Calculated properties

formula & symmetry & case & functional & theoretical bandgap energy [eV] \\
\hline
tetragonal MnFe$_{4}$Ni$_{5}$ & P4/m & - & PBEsol+DMFT & 0.00 \\
orthorhombic NiV$_{2}$O$_{6}$ & Amm2 & - & HSE & 3.19 \\
Ti2NbCN2 & I4mm & (110) surface, 8.6 Å film & HSE12+SOC & 0.00 \\
monoclinic Ba$_{2}$Bi$_{2}$O$_{2}$Te$_{3}$ & C2/m & - & GGA-PBEsol & 1.20 \\